AlAgGeTe$_4$ [I-4]; r2SCAN+rVV10; mean Bader basin volume (Ag): 24.7 Å³; mean Bader basin volume (Al): 8.9 Å³; mean Bader basin volume (Ge): 20.6 Å³; mean Bader basin volume (Te): 40.5 Å³
C12H13Cl3O [P21]; HSE06; calculated band gap: 4.3 eV
NbTlK$_2$O$_4$ [Fmm2]; r2SCAN; volume: 22 Å³ per atom
C$_{13}$H$_{24}$OS$_2$ [P2$_1$]; r2SCAN+rVV10; electrons per atom (filled shells, C 2p): 3.0; band centre from the valence band top (filled shells, C 2p): -4.65 eV; electrons per atom (filled shells, H 1s): 0.7; band centre from the valence band top (filled shells, H 1s): -4.80 eV; electrons per atom (filled shells, O 2p): 4.8; band centre from the valence band top (filled shells, O 2p): -2.68 eV
GaZr$_4$C$_2$Sb [P-6m2]; r2SCAN; plasma frequency: 4.11 eV; rms Fermi velocity: 5.46 ×10⁵ m/s; resistivity times mean free path: 16.4 ×10⁻¹⁶ Ω m²; lowest plasma frequency: 2.37 eV; highest plasma frequency: 4.75 eV; resistivity times mean free path along best axis: 12.6 ×10⁻¹⁶ Ω m²
Co3SnN [Fd-3m]; r2SCAN; formation energy: 0.0 eV per atom
In$_2$CuNi$_3$Hf$_2$ [P3m1]; r2SCAN; electrons per atom (filled shells, Hf 5d): 3.1; band centre from the Fermi level (filled shells, Hf 5d): -2.48 eV; electrons per atom (filled shells, Ni 3d): 8.8; band centre from the Fermi level (filled shells, Ni 3d): -2.01 eV; electrons per atom (filled shells, Cu 3d): 9.6; band centre from the Fermi level (filled shells, Cu 3d): -3.58 eV
Cm6OsBr10 [P-1]; r2SCAN+rVV10; formation energy: -1.7 eV per atom
Ba2Zn2GeSi [P4mm]; r2SCAN; electrons per atom (filled shells, Ba 5p): 6.0; band centre from the Fermi level (filled shells, Ba 5p): -13.96 eV; electrons per atom (filled shells, Zn 3d): 10; band centre from the Fermi level (filled shells, Zn 3d): -7.43 eV; electrons per atom (filled shells, Ge 4s): 1.7; band centre from the Fermi level (filled shells, Ge 4s): -8.13 eV
Zn$_3$Pd$_2$Ca [Cmcm]; r2SCAN; unscreened plasma energy of free electrons: 4.24 eV; least unscreened plasma energy over polarisations: 2.90 eV; lowest plasmon: 8.87 eV; plasmonic quality −ε1/ε2 at 633 nm: 0.64; sunlight absorbed by an opaque piece: 32 %; daylight through a 10 nm film: 36 %
Ga$_2$MnHf$_6$ [P-62m]; r2SCAN; states at Fermi level with spin-orbit coupling: 0.79 per eV per atom
Bi$_2$Sn$_2$La$_5$ [Cmce]; r2SCAN+rVV10; mean Bader basin volume (La): 26.4 Å³; mean Bader basin volume (Sn): 39.6 Å³; mean Bader basin volume (Bi): 46.6 Å³